DFT results

ωB97M-V/SMD//B3LYP-D4 gives transition state 1 of the Ga(OH)₂(H₂O)-PH₂ + HF₂⁻ reaction in water (Ga–P scission, cluster model of GaP) (3 further explicit waters, etchant at 1 mol/L, a path on which the metal first binds the new group; at this point: Ga-F forms and H transfer) a Wiberg bond index of the Ga–P bond to the leaving group of 0.96, an IAO-derived charge of the gallium center of 1.09 e, a leaving P atom charge (IAO) of -0.20 e and a Ga-F WBO (bond being formed) of 0.16. r²SCAN+rVV10 gives SiCl₄ adsorbed on the bare (111) facet of Ni (molecular adsorption, coverage 1.20 nm⁻²) (remark: at best metastable, as a reacted form is lower in r2SCAN+rVV10) a net charge of the adsorbed species by Bader partitioning of -0.04 e, a change in surface work function due to the adsorbate of -0.63 eV and an adsorbate magnetic moment, Hirshfeld spin analysis, magnitude of 0.03 Bohr magnetons. PBEsol predicts that cubic iron [Im-3m] (under (001)[100] shear, all other stress components relaxed) has a volume strain εV under 18.4% applied shear strain of 3.2 %, a volume strain εV under 18.8% applied shear strain of 3.3 % and a volume strain εV under 19.2% applied shear strain of 3.4 %. HISS gives the nitrogen-on-oxygen substitutional defect in amorphous indium-gallium-zinc oxide (In:Ga:Zn molar ratio of 3:1:2) (nearest neighbors of the original O atom: Ga (1.85 Å), Zn (2.02 Å), Zn (2.05 Å), In (2.11 Å), EF = EC, vs. ½N₂ and ½O₂) (remark: a learned potential made the glass; not checked against measurements, and a related check on crystals missed; one site in one model) an E_f (q = -1) of 3.97 eV. RPBE + Boltzmann transport predicts that hexagonal SrNi₃Ge₂ [P6₃/mmc] (remark: the same calculation in r2SCAN missed its lab check) has an electron mean free path λ along a at 295 K, from the ρλ product and the phonon-limited resistivity of 9.23 nm, a c-axis electron mean free path at 295 K, ρλ/ρph of 5.03 nm, a λe along a (current-weighted, T = 295 K) of 9.65 nm and a current-weighted electron mean free path along the c axis at 295 K of 7.06 nm. ωB97M-V//ωB97X-D3(BJ) predicts that gaseous BMe2(OH2)⁻ (in loosely held pieces, anion of: aquadimethylboron) has a spin multiplicity of the ground state of 1. r²SCAN+rVV10 predicts that HCl-treated amorphous Al₂O₃ (bare before treatment, 2.7 HCl/nm² adsorbed) (simulation cell with a 1.11 nm² cross-section parallel to the surface) (remark: a rebuilt layer, which a real surface needn't reach; from a provisional projection; one patch of a glass that a learned potential made) has a mean ICOHP per Cl-Al bond, added Cl with 1 Al neighbors of -7.15 eV and a mean Cl-Al bond order (ICOBI) for added Cl bonded to 1 Al of 0.83. r²SCAN+rVV10 gives SiCl4 adsorbed on bare Pd(111) (coverage 0.95 per nm², reacted: split into SiCl3 (on Pd) and Cl (on Pd), 1 Si-Cl bond opened) (remark: this method missed its lab check; other products may be lower) a reactive adsorption energy from the gas (negative if exothermic) of -2.38 eV. r²SCAN+rVV10 with HSE06 band edges gives interstitial Ru in alpha-GeSe [Pnma] (remark: a lower state may be missing; less sure for a partly filled d or f shell; a charge may not be stable) an acceptor ionization energy (-/0) of 0.76 eV, a transition level ε(-/0) measured down from the CBM of 0.59 eV, a transition level ε(2-/-) measured from the VBM of 0.85 eV and a transition level ε(2-/-) measured down from the CBM of 0.50 eV. r²SCAN with HSE06 band edges predicts that a Zn atom occupying an Al lattice site (Zn_Al) in YAG (yttrium aluminum garnet) [Ia-3d] (Wyckoff position 24d, 4 O neighbors, mean distance 1.77 Å, chemical potentials referenced to the elemental phases (Δμi = 0)) (remark: not checked against measurements) has a defect formation energy E^f for a mid-gap Fermi level of 4.68 eV and a lowest-formation-energy charge state at midgap of -1 e. DD-r²SCAN predicts that interstitial Co in monoclinic HfO2 [P21/c] (net spin 0 μB at charge -1 and 1 μB at charge -2) (remark: one charge is never the lowest (negative U)) has an offset ΔQ of the potential energy curve minima for charge states -1 and -2 of 6.80 amu^½ Å and a largest shift in atomic position between the relaxed -1 and -2 charge states of 0.84 Å. r²SCAN ΔSCF on r²SCAN+rVV10 geometries gives a B atom (in a molecule with no bond to the surface; bonded to 4 H and B; one of 2 alike) of intact adsorbed B2H6 on bare amorphous InGaZnO₄ substrate (at a coverage of 0.86/nm²) (remark: its lab check passed, but had no case like this; one small patch, and a learned potential made the glass; at best metastable, as a reacted form is lower) a B 1s BE (vs. E_vac of the adsorbate-free surface, one-point calibration to experiment) of 196.41 eV.